DFT results

Q: What does r2SCAN give for CrV₆Ge in P3, #143?
A: The density of states within about 0.4 eV of the Fermi energy is 0.966 states/eV per atom and the energy relative to the ordered Pm3̄ structure is -12.34 meV/atom.

Task: estimate the PBEsol result for NiCo₃Nb₂Si₆ in R3m, #160 (at the lattice parameters of V₂Co₃NiSi₆).
Answer: density of states within about 0.4 eV of the Fermi energy 0.367 states/eV per atom

Task: estimate the SCAN result for Mo₂NbSi₃C₆ in P3m1, #156.
Answer: density of states within about 0.4 eV of the Fermi energy 0.392 states/eV per atom

Q: What does HSE06+D3(BJ) give for AlGa₂N₂Sb in P6₃mc, #186 (at 0.5 GPa) (remark: doubtful)?
A: The density of states within about 0.4 eV of the Fermi energy is 0.136 states/eV per atom.

Task: estimate the PBEsol result for Mn14CrCo in P4/mmm (at 8 GPa).
Answer: density of states within about 0.4 eV of the Fermi energy 1.389 states/eV per atom

Task: estimate the LDA result for Sn₂CrO₆ in P4₂/mnm, #136 ([110] axis strained uniaxially by -2.4%).
Answer: density of states within about 0.4 eV of the Fermi energy 0.251 states/eV per atom, spin polarization around the Fermi energy 99.42 % and max. atomic spin moment ms 1.936 Bohr magnetons

Q: What does HSE06 give for Ir₂Co₇Y₃ in R3̄m, #166?
A: The density of states within about 0.4 eV of the Fermi energy is 0.449 states/eV per atom, the spin polarization around the Fermi energy is -16.69 % and the max. atomic spin moment ms is 2.091 Bohr magnetons.

Task: estimate the r2SCAN result for K2NiF4-type CrSr₂O₄ (120° spiral magnetic order).
Answer: density of states within about 0.4 eV of the Fermi energy 0.447 states/eV per atom, max. atomic spin moment ms 1.615 Bohr magnetons and magnetic energy difference ΔE vs. the FM-start calculation 70.95 meV per Cr atom

Q: What does PBEsol give for In₇NAs₆ in R3m, #160 (at the lattice parameters of In₇NP₆)?
A: The density of states within about 0.4 eV of the Fermi energy is 0.072 states/eV per atom.

Q: What does HSE06 give for MgMnCo2 in R-3m?
A: The density of states within about 0.4 eV of the Fermi energy is 0.351 states/eV per atom, the spin polarization around the Fermi energy is -21.03 % and the max. atomic spin moment ms is 4.476 Bohr magnetons.

Task: estimate the PBEsol result for ZnAg₂AsSeS₃ in P1, #1.
Answer: density of states within about 0.4 eV of the Fermi energy 0.305 states/eV per atom

Task: estimate the r2SCAN result for Cu₂Ir₄TiZr in P4/mmm, #123.
Answer: density of states within about 0.4 eV of the Fermi energy 0.715 states/eV per atom

Q: What does PBEsol give for AlHf₇C₂N₂ in Pmm2, #25 (-1.5% biaxial strain parallel to (001))?
A: The density of states within about 0.4 eV of the Fermi energy is 0.474 states/eV per atom, the strain energy is 9.387 meV/atom and the direction-averaged in-plane stress σip (positive for tension) is -6.814 GPa.

Q: What does r²SCAN-L give for D024 TiPt3 in P63/mmc (+2% biaxial strain in the (0001) plane) (remark: doubtful: the average over energy may be far from the value at the Fermi level itself, and can even change the other way)?
A: The density of states within about 0.4 eV of the Fermi energy is 0.610 states/eV per atom.

Q: What does PBEsol give for VMnWReTa₄ in Pmm2, #25?
A: The density of states within about 0.4 eV of the Fermi energy is 0.676 states/eV per atom.

Task: estimate the HSE12s result for NbTa5Mo6 in Immm.
Answer: density of states within about 0.4 eV of the Fermi energy 0.676 states/eV per atom